Computed values

SrPd2GaSi(100) surface in #129, d_slab = 4.3 Å by GGA-PBEsol → surface energy 1.0 J/m2